Calculated properties

A manganese dopant on a copper site in stannite-type copper cadmium tin selenide (1-in-10 replacement) was studied in vdW-DF2 (remark: doubtful: the moment doesn't fit the electron count, so bands are partly filled on this k-mesh), where its net spin moment of the cell equals 4.391 μB and its largest spin moment on one atom equals 4.401 μB.
Within GGA-PBEsol, a selenium dopant on a silicon site (site 2 of 2) in silica (P2_12_12_1) (1-in-8 replacement) (remark: doubtful) is found to have a lattice constant a of 7.275 Å, a lattice constant c of 7.179 Å and a change in volume per atom of -2.459 %.